Calculated properties

Within r2SCAN+rVV10, polar orthorhombic (Pca21) Hf0.5Zr0.5O2 with La on 6.25% of the cation sites and compensating vacancies on 1.56% of the O sites ((001) film at -1% biaxial strain, one quasi-random Hf15Zr15La2O63 cell, uniform polarization reversal with the polar and spacer layers swapping roles) is found to have an average relative displacement of anions and cations on polarization reversal of 0.536 Å and an anion effective charge Z$_{eff}$ averaged over its displacement of -2.00 e.

Within r2SCAN+rVV10, Zr-alloyed polar Pca2₁ HfO$_{2}$ with Zr on 25% of cation sites (stress-free boundary conditions, one quasirandom Hf$_{24}$Zr$_{8}$O$_{64}$ simulation cell, whole-cell polarization switching that swaps polar and spacer layers) is found to have an average relative displacement of anions and cations on polarization reversal of 0.573 Å and an anion effective charge Z$_{eff}$ averaged over its displacement of -1.95 e.

wurtzite AlN co-doped with Zn (8.33% of cation sites) and Hf (8.33% of cation sites) (zero stress, one Al$_{40}$Zn$_{4}$Hf$_{4}$N$_{48}$ SQS supercell, coherent switching path through the planar layered-hexagonal structure) was studied in r2SCAN+rVV10, where its average relative displacement of anions and cations on polarization reversal equals 1.142 Å and its anion effective charge Z$_{eff}$ averaged over its displacement equals -2.97 e.

Within r2SCAN+rVV10, Gd,F-codoped polar orthorhombic Hf$_{0.5}$Zr$_{0.5}$O$_{2}$ (Pca2₁) with Gd on 3.12% of cation sites and F on 1.56% of anion sites (zero stress, single Zr$_{16}$Hf$_{15}$GdO$_{63}$F SQS, homogeneous polarization switching via the tetragonal phase) is found to have an average relative displacement of anions and cations on polarization reversal of 0.571 Å and an anion effective charge Z$_{eff}$ averaged over its displacement of -1.92 e.

Within r2SCAN+rVV10, Pca2₁ HfO$_{2}$ ((001) thin film, +2% biaxial misfit strain, collective polarization reversal passing through the tetragonal structure) (remark: the tetragonal structure is no minimum here, so the path may pass by others) is found to have an average relative displacement of anions and cations on polarization reversal of 0.530 Å and an anion effective charge Z$_{eff}$ averaged over its displacement of -1.86 e.

Within r2SCAN+rVV10, Pca2₁ ZrO$_{2}$ ((111) thin film, +1% biaxial misfit strain, collective polarization reversal with O²⁻ moving across the cation layers, via space group Pbcm) is found to have an average relative displacement of anions and cations on polarization reversal of 0.719 Å and an anion effective charge Z$_{eff}$ averaged over its displacement of -2.03 e.

Within r2SCAN+rVV10, vacancy-compensated Fe-doped Pca2₁ ZrO$_{2}$, Fe on 6.25% of cation sites and vacancies on 1.56% of O sites (stress-free, one Zr$_{30}$Fe$_{2}$O$_{63}$ SQS, homogeneous ferroelectric reversal, oxygen shifting across the cation planes via the Pbcm phase) is found to have an average relative displacement of anions and cations on polarization reversal of 0.722 Å and an anion effective charge Z$_{eff}$ averaged over its displacement of -2.01 e.

Within r2SCAN+rVV10, polar orthorhombic (Pca21) HfO2 with Ba on 3.12% of the cation sites and compensating vacancies on 1.56% of the O sites ((111) film at 0% biaxial strain, one quasi-random Hf31BaO63 cell, uniform polarization reversal through the tetragonal structure) (remark: the tetragonal structure is distorted) is found to have an average relative displacement of anions and cations on polarization reversal of 0.533 Å and an anion effective charge Z$_{eff}$ averaged over its displacement of -1.95 e.

polar orthorhombic HfO$_{2}$ (Pca2₁) with N on 3.12% of anion sites, charge-compensated by vacancies on 1.56% of O sites (polarization flipped uniformly in a stress-free Hf$_{32}$O$_{61}$N$_{2}$ cell, Pbcm route with oxygen moving to the other side of the cation planes) was studied in r2SCAN+rVV10, where its average relative displacement of anions and cations on polarization reversal equals 0.700 Å and its anion effective charge Z$_{eff}$ averaged over its displacement equals -2.03 e.

Within r2SCAN+rVV10, Pca2₁ Hf$_{0.75}$Zr$_{0.25}$O$_{2}$ (stress-free boundary conditions, one quasirandom Hf$_{24}$Zr$_{8}$O$_{64}$ simulation cell, whole-cell polarization switching that swaps polar and spacer layers) is found to have an average relative displacement of anions and cations on polarization reversal of 0.573 Å and an anion effective charge Z$_{eff}$ averaged over its displacement of -1.95 e.

vacancy-compensated Al-doped Pca2₁ Hf$_{0.5}$Zr$_{0.5}$O$_{2}$, Al on 6.25% of cation sites and vacancies on 1.56% of O sites (Hf$_{15}$Zr$_{15}$Al$_{2}$O$_{63}$ SQS (one configuration), (001) film strained biaxially by -3%, collective polarization reversal, anions crossing the cation planes, Pbcm-mediated) was studied in r2SCAN+rVV10, where its average relative displacement of anions and cations on polarization reversal equals 0.732 Å and its anion effective charge Z$_{eff}$ averaged over its displacement equals -1.94 e.

Within r2SCAN+rVV10, vacancy-compensated Lu-doped Pca2₁ Hf$_{0.5}$Zr$_{0.5}$O$_{2}$, Lu on 12.5% of cation sites and vacancies on 3.12% of O sites (stress-free, one Hf$_{14}$Zr$_{14}$Lu$_{4}$O$_{62}$ SQS, homogeneous ferroelectric reversal, oxygen shifting across the cation planes via the Pbcm phase) is found to have an average relative displacement of anions and cations on polarization reversal of 0.769 Å and an anion effective charge Z$_{eff}$ averaged over its displacement of -2.01 e.

polar orthorhombic (Pca21) ZrO2 with Gd on 6.25% of the cation sites, Ce on 3.12% of the cation sites and compensating vacancies on 1.56% of the O sites (stress-free, one quasi-random Zr29Gd2CeO63 cell, uniform polarization reversal through the tetragonal structure) was studied in r2SCAN+rVV10, where its average relative displacement of anions and cations on polarization reversal equals 0.488 Å and its anion effective charge Z$_{eff}$ averaged over its displacement equals -1.98 e.

Within r2SCAN+rVV10, wurtzite GaN containing 8.33 at.% lanthanum relative to total cations (biaxially strained (-1%) (0001) film, single Ga$_{44}$La$_{4}$N$_{48}$ SQS, coherent polarization reversal through the layered hexagonal phase) is found to have an average relative displacement of anions and cations on polarization reversal of 1.312 Å and an anion effective charge Z$_{eff}$ averaged over its displacement of -2.94 e.

Within r2SCAN+rVV10, Ge-alloyed polar Pca2₁ Hf$_{0.5}$Zr$_{0.5}$O$_{2}$ with Ge on 6.25% of cation sites ((111)-oriented film at +2% epitaxial strain, biaxial, one Hf$_{15}$Zr$_{15}$Ge$_{2}$O$_{64}$ special quasirandom structure, uniform switching through the t-phase) (remark: the tetragonal structure is distorted) is found to have an average relative displacement of anions and cations on polarization reversal of 0.417 Å and an anion effective charge Z$_{eff}$ averaged over its displacement of -1.92 e.

Pca2₁ HfO$_{2}$ with In on 6.25% and Nb on 6.25% of the cation sites (stress-free, one Hf$_{28}$In$_{2}$Nb$_{2}$O$_{64}$ SQS, homogeneous ferroelectric reversal, oxygen shifting across the cation planes via the Pbcm phase) was studied in r2SCAN+rVV10, where its average relative displacement of anions and cations on polarization reversal equals 0.689 Å and its anion effective charge Z$_{eff}$ averaged over its displacement equals -2.04 e.